| crystal | symmetry | method | energy offset between the first and second valence bands [eV] |
|---|---|---|---|
| Na3TlO2 | Pnma | r2SCAN | 0.00 |
| Cs2SeS4 | C2/m | r2SCAN+rVV10 | 0.31 |
| trigonal KLi<sub>2</sub>AcBi<sub>2</sub> | #164 | r2SCAN+rVV10 | 0.00 |
| BaBi6O4(PO4)4 | P-1 | r2SCAN | 0.00 |
| monoclinic C<sub>14</sub>H<sub>12</sub>ClNO | #7 | r2SCAN+rVV10 | 0.00 |
| tetragonal CsMg<sub>4</sub>BiSb<sub>2</sub> | #123 | r2SCAN+rVV10 | 0.01 |
| cubic Ra<sub>2</sub>CePtO<sub>6</sub> | #225 | r2SCAN | 0.00 |
| UBa2Cs2S6 | C2/m, no. 12 | r2SCAN+rVV10 | 0.11 |